Within r2SCAN+U+rVV10, NaTl<sub>23</sub>Cu<sub>7</sub>MoBr<sub>48</sub> (space group P-1, no. 2) (remark: the magnetic order is undecided) is found to have a magnetic moment of 0.04 μB/atom.
Ge<sub>17</sub>Se<sub>2</sub> (space group P-3m1, no. 164) was studied in r2SCAN+rVV10, where its magnetic moment equals 0.00 μB/atom.
Pt4AlGe2Si (space group P21) was studied in r2SCAN, where its magnetic moment equals 0.00 μB/atom.
Within r2SCAN, Na<sub>2</sub>MgSi (space group P6<sub>3</sub>/mmc, no. 194) is found to have a magnetic moment of 0.00 μB/atom.
Within r2SCAN, Ba2La5As4S3 (space group I4/mmm) is found to have a magnetic moment of 0.00 μB/atom.
wolframite-type ScTaO4 (space group P2/c) was studied in HSE06, where its magnetic moment equals 0.00 μB/atom.
Bi3Sb2Br2F13 (space group Cc) was studied in r2SCAN+D4, where its magnetic moment equals 0.00 μB/atom.
Within HSEsol, CuZrNS (space group R-3m, no. 166) is found to have a magnetic moment of 0.00 μB/atom.
ZnGe<sub>2</sub>S<sub>2</sub>Br<sub>2</sub> (space group Pm, no. 6) was studied in r2SCAN, where its magnetic moment equals 0.00 μB/atom.
La<sub>7</sub>PmBi<sub>7</sub>IO<sub>32</sub> (space group P1, no. 1) was studied in PBEsol (remark: 4f moments left out), where its magnetic moment equals 0.00 μB/atom.
Al<sub>2</sub>W<sub>3</sub>O<sub>12</sub> (space group Pbcn, no. 60) was studied in r2SCAN, where its magnetic moment equals 0.00 μB/atom.
Within r2SCAN, Rb<sub>2</sub>PdGeO<sub>4</sub> (space group P4<sub>2</sub>/m, no. 84) is found to have a magnetic moment of 0.00 μB/atom.
Li2TaAl (space group F-43m) was studied in r2SCAN, where its magnetic moment equals 0.00 μB/atom.
Within r2SCAN+rVV10, ZnSnP<sub>2</sub> (space group P31m, no. 157) is found to have a magnetic moment of 0.00 μB/atom.
Within r2SCAN+rVV10, Ga<sub>4</sub>SiS<sub>8</sub> (space group F-43m, no. 216) is found to have a magnetic moment of 0.00 μB/atom.
Ni<sub>2</sub>GeSb (space group Pmmn, no. 59) was studied in r2SCAN, where its magnetic moment equals 0.00 μB/atom.
Within r2SCAN+rVV10, SrTh3RuS3 (space group P4/mmm) is found to have a magnetic moment of 0.00 μB/atom.
ThCu5 (space group F-43m) was studied in r2SCAN, where its magnetic moment equals 0.00 μB/atom.
Within r2SCAN+rVV10, Hf2ZrO5S (space group P21/c) is found to have a magnetic moment of 0.00 μB/atom.
Cr<sub>4</sub>GaB<sub>4</sub> (space group Immm, no. 71) was studied in r2SCAN (remark: the magnetic order is undecided), where its magnetic moment equals 0.09 μB/atom.
Within r2SCAN, Sc<sub>2</sub>CuSi (space group Pmc2<sub>1</sub>, no. 26) is found to have a magnetic moment of 0.00 μB/atom.
Within r2SCAN, Ag2S (space group Cmcm) is found to have a magnetic moment of 0.00 μB/atom.
Within r2SCANh, Ca<sub>8</sub>AuTa<sub>15</sub>O<sub>48</sub> (space group P1, no. 1) is found to have a magnetic moment of 0.00 μB/atom.
Within r2SCAN+rVV10, Mg<sub>2</sub>MnN<sub>2</sub> (space group Ibca, no. 73) is found to have a magnetic moment of 0.00 μB/atom.